Calculations on LiBaBi in P-62m (+2% uniaxial strain along [0001], other dimensions held) with PBE (remark: without LO-TO splitting) yield a highest Γ-point phonon frequency of 236 cm^-1.
With PBE, we obtain for antifluorite Na$_2$S in Fm$\bar{3}$m ((001)-plane biaxial strain: +1.6%) (remark: without LO-TO splitting) a highest Γ-point phonon frequency of 189 cm^-1.